{"compound": "Ti–Ni pair (neutral atoms, isolated)", "system": "zero of energy at infinitely separated atoms, lowest electronic state obtained", "method": "scalar-relativistic PBE0", "remark": "not checked against measurements", "interaction energy at a separation of 0.5 Å [eV]": 1084.2, "interaction energy at a separation of 0.6 Å [eV]": 549.7, "interaction energy at a separation of 0.7 Å [eV]": 297.8, "interaction energy at a separation of 0.8 Å [eV]": 171.4, "interaction energy at a separation of 0.9 Å [eV]": 101.9, "interaction energy at a separation of 1 Å [eV]": 60.36}